Calculated properties

rhombohedral Ga2Sc2AlN5 [#160] was studied in DD-r2SCANH, where its calculated band gap equals 2.0 eV.

Within HSE, monoclinic Ta3NbAs2P2 [#8] (remark: doubtful: it includes the strain energy of another functional's geometry) is found to have an excess enthalpy over a mechanical mixture of Cm Nb2AsP and Cm Ta2AsP of -0.380 meV/atom.

Within GGA-PBEsol, tetragonal ZnPd5As [#123] is found to have a bulk elastic modulus of 176 GPa.

Within SCAN, cubic TaVMoRh [#216] is found to have an atomic volume of 15 Å3/atom.